First-principles data

reaction Ni(acac)2(g) + SiH3Cl(g) → NiSi(s) + 2 Hacac(g) + HCl(g), Hacac: acetylacetone (enol), acac: acetylacetonate
functional: rev-vdW-DF2
remark: this method missed its lab check, putting depositions too far uphill
ΔE$_{elec}$ of reaction: -1.01 eV
reaction Gibbs energy at 200 °C with all gaseous species at partial pressures of 1 bar: -1.70 eV
reaction Gibbs energy at 300 °C with all gaseous species at partial pressures of 1 bar: -1.85 eV
reaction Gibbs energy at 400 °C with all gaseous species at partial pressures of 1 bar: -2.00 eV

reaction Co(tmeda)Cl2* → Co(tmeda)Cl* + Cl* on Si-terminated CoSi2(111) precovered with 6.1 Co per nm², 1.49 nm² cell, tmeda: tetramethylethylenediamine
functional: optB88-vdW//rev-vdW-DF2
remark: the same calculation in rev-vdW-DF2 missed its lab check on clean surfaces' barriers; the saddle has no imaginary mode on a rigid slab
transition-state level on the energy profile, with the gas-phase reactant as zero: -2.62 eV

α-cristobalite SiO$_2$(101) with a single-silanol surface concentration of 4.9 × 10¹⁴ cm⁻², reaction O-SiH2(NMe2)* + NH3 → O-SiH2(NH2)* + HNMe2 (co-reactant's ligand exchange; following O-H* + SiH2(NMe2)2 → O-SiH2(NMe2)* + HNMe2; the grafted Si is bonded to one O of the surface), simulation box cross-sectional area: 1.63 nm2
functional: transition-state theory on RPBE//r²SCAN+rVV10
remark: r2SCAN+rVV10 missed its lab check on barriers; a higher saddle may lie on the way
log10 of the barrier-crossing rate in s⁻¹ per vacant site from the gas phase at 100 °C and 1 Torr: -9.9
log10 of the barrier-crossing rate in s⁻¹ per vacant site from the gas phase at 200 °C and 1 Torr: -7.8
log10 of the barrier-crossing rate in s⁻¹ per vacant site from the gas phase at 300 °C and 1 Torr: -6.4
log10 of the barrier-crossing rate in s⁻¹ per vacant site from the gas phase at 400 °C and 1 Torr: -5.4
common logarithm of the rate coefficient in s⁻¹ for reaction from the adsorbed state at T = 100 °C: -3.3
common logarithm of the rate coefficient in s⁻¹ for reaction from the adsorbed state at T = 200 °C: -0.4

IrO$_2$ in No. 136, vacancy-mediated titanium diffusion, on the Ir sublattice, in a pair with one Ir vacancy
functional: DFT-r2SCAN
remark: not checked against measurements; a lower path may be missing; activation energies built on it missed their lab check
migration energy along [001]: 5.01 eV
upper bound on the barrier to 3D long-range migration, E$_m$: 5.08 eV
highest saddle-point energy for solute jumps, relative to the most stable solute–vacancy pair: 2.60 eV

hydroxylated monoclinic HfO2(001), with 7.6 bridging OH per nm², then modified (OH replaced by Cl: 0.9 per nm²), recoil ejection of HfCl from the surface, single trajectory, E$_{recoil}$ = 18.21 eV, HfCl with its bridging ligands kicked collectively along the outward normal, 5 Hf–O + 1 Cl–Hf bonds to the surface, Hf depth 1.80 Å below the top atom, cell area 1.06 nm², 0 K, leaving fragment = kicked atoms + ligands still attached − any lost
functional: r²SCAN molecular dynamics
remark: may be off, as the trajectory didn't conserve energy well
peak force opposing the fragment's departure: 6.58 eV/Å
rise of the departing fragment at the greatest force: 2.35 Å

amorphous HfO2 on amorphous Al2O3, O atom (bonded to 4 Hf at 2.11 to 2.53 Å; 4.5 Å from the defect's centre; 3.4 Å into the amorphous HfO2 from the other interface) at an O vacancy (charge +2; 4.1 Å into the amorphous HfO2 from the interface) in a stack
functional: PBEsol ΔSCF on HSE06 geometries
remark: atoms' shifts narrowly missed their lab check; one small model of the interface
O 1s binding energy shift with respect to the same atom without the defect: 0.31 eV
initial-state contribution to the O 1s core-level shift relative to the same atom without the defect: 0.39 eV
contribution of final-state screening to the oxygen 1s XPS shift compared with the same atom without the defect: -0.08 eV

an O dangling bond (backed by two Hf) with Cl in place of the O near the interface of amorphous HfO2 on monolayer WS2, 1.2 Å into the amorphous HfO2 from interface 1
functional: HISS
remark: one site in one model; not checked against measurements
passivation reaction energy (negative if exothermic) exchanging atoms with Cl2 molecules and O2 molecules (Fermi level at mid-gap of monolayer WS2): 0.42 eV

pristine InP(110), band of the rock of CH3 bonded to Si (the highest in wavenumber of 4 such; one mode per cell) at the reacting site after the step SiMe3(NMe2) → SiMe3* + NMe2*, computational cell 1.5 nm² in area
functional: rev-vdW-DF2
remark: not checked against measurements; the product may have lower forms
infrared intensity I$_⊥$ (per cell, field perpendicular to the surface plane): 0.1 km/mol

amorphous InGaZnO4 of low density (5.24 g/cm³), Ga atom (bonded to 4 O; 3.56 Å from the defect) at an O vacancy (charge +2; the missing O was bonded to 1 In, 1 Ga and 1 Zn; nearest metals Ga at 2.4 Å, In at 2.5 Å, Zn at 2.6 Å, Ga at 2.8 Å and Zn at 3.3 Å)
functional: DFT-r2SCAN
remark: not checked against measurements; a learned potential made the glass; without the cell's charged background, about 0.2 eV higher per unit of positive charge; with the core hole its sign may differ
ΔE$_B$(Ga 1s, initial state) with respect to the pristine-film Ga average: 0.22 eV
initial-state chemical shift of the Ga 1s XPS binding energy from the same atom's defect-free value: 0.12 eV

polar orthorhombic (Pca21) Hf$_{0.5}$Zr$_{0.5}$O$_2$ with Ce on 12.5% of the cation sites, (001) epitaxial film, biaxial strain of -2%, alloy modelled by one Hf$_{14}$Zr$_{14}$Ce$_4$O$_{64}$ SQS, spatially uniform switching where the spacer layers turn polar and the polar layers turn into spacers
functional: r²SCAN+rVV10
remark: this method missed its lab check; real films switch at far lower fields
ideal coercive field from the steepest point of the switching energy profile, forward: 10.7 MV/cm
backward intrinsic coercive field (maximum-slope estimate from the switching path): 9.1 MV/cm

a single W adatom on graphene under 1.5% of biaxial tension
functional: transition-state theory on PBEsol
remark: the same calculation in r2SCAN+rVV10 missed its lab check on barriers; assumes that the spin changes freely along the path; functionals disagree on its spin; the prefactor is assumed, and may be tenfold off
Γ$_{hop}$ per path in the easiest direction at 25 °C: 1.2e+06 s⁻¹
Γ$_{hop}$ per path in the easiest direction at 100 °C: 3.4e+07 s⁻¹
Γ$_{hop}$ per path in the easiest direction at 250 °C: 1.6e+09 s⁻¹
Γ$_{hop}$ per path in the easiest direction at 400 °C: 1.5e+10 s⁻¹

oxygen vacancy in amorphous mixed In–Sn oxide, metal ratio In:Sn = 9:1, E$_F$ at the CBM, referenced to ½O$_2$
functional: HSE06 (relaxed in HSE06)
remark: a learned potential made the glass; not checked against measurements; some of its traps are shallow in r2SCAN, and may ionise in a larger cell; at some sites another trap is over 1 eV lower
site-to-site variation (standard deviation) of ΔH$_f$ for the defect with charge 0: 0.54 eV

gaseous Si(tBu)Cl3, name: (tert-butyl)trichlorosilane
functional: binary-encounter-Bethe (BEB) theory on Hartree-Fock orbitals with an ωB97M-V threshold
remark: this method missed its lab check
maximum total electron-impact ionization cross section: 21.6 Å²

aqueous-phase Si–O bond breaking by HF in the Si(OH)$_3$-OC$_2$H$_5$ cluster modelling deposited SiO$_2$, 1 M etchant, 3 more waters treated explicitly, associative channel
functional: PBE0-D3(BJ)/SMD//B3LYP-D4
remark: this method missed its lab check
ΔG‡ at 25 °C (maximum rise in G from the reactants or any prior minimum): 67.8 kJ mol⁻¹
base-10 logarithm of the per-bond Eyring rate in s⁻¹ at 25 °C and an etchant concentration of 1 mol L⁻¹: 0.9

Ir(111), with a quarter layer of O in fcc hollows (2×2), C atom (bonded to N and 3 C) of intact adsorbed tBuNH2, coverage 0.98 per nm²
functional: r²SCAN ΔSCF on r²SCAN+rVV10 geometries
remark: not checked against measurements
core-level C 1s binding-energy shift (relative to C bonded to N and 3 C in gaseous tBuNH2, after adding the adsorbate-free surface's work function): 0.05 eV
initial-state part of the C 1s shift (relative to C bonded to N and 3 C in gaseous tBuNH2, after adding the adsorbate-free surface's work function): 1.91 eV
final-state (screening) part of the C 1s shift (relative to C bonded to N and 3 C in gaseous tBuNH2, after adding the adsorbate-free surface's work function): -1.86 eV

zinc-blende GaAs in F-43m, N on As's site next to a vacancy of Ga, in its lowest form at each charge
functional: DD-r²SCAN
minimum principal component of the elastic dipole tensor, charge state -3, Fermi level at the valence band maximum (positive for expansion): -17.1 eV
second-largest principal value of the elastic dipole tensor P$_{ij}$ at q = -3 with the Fermi level at the valence band edge (positive sign for expansion): -17.1 eV
largest principal value of the elastic dipole tensor in charge state -3 with the Fermi level at the VBM (positive for lattice expansion): -9.3 eV

the gas-phase dissociative electron attachment e⁻ + FeCpMe(CO)2 → FeCp(CO)2⁻ + CH3
functional: ωB97M-V//ωB97X-D3(BJ)
remark: not checked against measurements; the double hybrid and the other functionals disagree
minimum energy thermochemically required for the reaction at 0 K: 0.79 eV

6-layer WS$_2$ in the AbA–BcB–CaC–AbA–BcB–AbA stacking order (bottom to top), stacking listed bottom to top, anions in uppercase
functional: r²SCAN+rVV10
interlayer distance between the facing atomic planes of layers 1 and 2 from the bottom: 3.130 Å
interlayer distance between the facing atomic planes of layers 2 and 3 from the bottom: 3.119 Å
interlayer distance between the facing atomic planes of layers 3 and 4 from the bottom: 3.118 Å
interlayer distance between the facing atomic planes of layers 4 and 5 from the bottom: 3.119 Å
interlayer distance between the facing atomic planes of layers 5 and 6 from the bottom: 3.131 Å

sapphire (Al$_2$O$_3$), sodium atom occupying an aluminum lattice site, charge -1, spin 1/2, about C1 symmetry, nucleus: O with 4 Al at 1.87 to 2.04 Å, 2.18 Å from the atom with the most spin
functional: DFT-HSE06
¹⁷O A-tensor eigenvalue of smallest magnitude: -5.69 MHz
¹⁷O HFC principal value A$_{ii}$ (second largest in magnitude): -5.96 MHz
principal component of A(¹⁷O) with the largest absolute value: -146 MHz
core-polarisation term of the isotropic ¹⁷O HFCC: 38.9 MHz

gaseous TeMe(OSiMe3), name: methyl(trimethylsiloxo)tellurium
functional: ωB97X-D3(BJ)
ZPVE: 4.159 eV

amorphous indium-zinc oxide (5:1 In:Zn), O atom (bonded to 4 In; 2.70 Å from the defect) at an O vacancy with one H 3.7 Å away (charge -1; as H on metal; the missing O was bonded to 3 In; the metals nearest to the vacant site are In at 1.9 Å, In at 2.0 Å, In at 2.4 Å, In at 2.7 Å and Zn at 4.0 Å)
functional: DFT-r2SCAN
remark: not checked against measurements; a learned potential made the glass; the structure isn't a minimum in HSE06; it may ionize in a larger cell; metals trap two of the electrons, and in HSE06 such forms are almost never as stable as charge +1; without the cell's charged background, about 0.2 eV higher per unit of positive charge; with the core hole its sign may differ
ΔE$_B$(O 1s, initial state) with respect to the pristine-film O average: -0.16 eV
initial-state chemical shift of the O 1s XPS binding energy from the same atom's defect-free value: -0.20 eV

polar orthorhombic (space group No. 29) HfO$_2$ co-substituted with Al (6.25% of cation sites) and Gd (6.25% of cation sites) plus compensating O-site vacancies (3.12% of O sites), zero stress, single Hf$_{28}$Al$_2$Gd$_2$O$_{62}$ SQS, homogeneous polarization switching via Pbcm, O ions crossing the cation planes
functional: DFT-PBEsol
remark: not checked against measurements; the polar phase is strongly distorted
barrier height for polarization switching: 158.2 meV per formula unit
energy of the switched state relative to the initial state, with the dopant sites unchanged: 22.8 meV per formula unit
½ΔP on switching, c-axis component: 84.2 μC/cm²

Si, complex formed by a substitutional gold dopant and an interstitial sodium atom, charge +1, spin 1/2, about Cs symmetry, nucleus: Si with 4 Si at 2.35 to 2.36 Å, 3.77 Å from the atom with the most spin, mean of 2 alike
functional: r²SCAN on HSE06 geometries
remark: the ground state is unsure
Voronoi spin population of the atom: 0.032 electrons

monoclinic ZrO$_2$($\bar{1}$11) hydroxylated to 4.5 bridged OH groups/nm², surface Zr atom (bonded to 6 O, and to O of the adsorbate; 1.5 Å below the adsorbate-free surface's top heavy atom) beside intact adsorbed EtCOOH, areal coverage of 0.75 per square nanometer
functional: r²SCAN ΔSCF on r²SCAN+rVV10 geometries
remark: its lab check passed, but had no case like this; at best metastable, as a reacted form is lower; a bond of the surface opens; less sure for a transition metal in a compound
Zr 3d5/2 binding energy shift relative to the substrate peak: 0.10 eV
ΔBE_initial(Zr 3d5/2) vs. substrate peak: 0.01 eV
Zr 3d5/2 final-state shift vs. the substrate line: 0.09 eV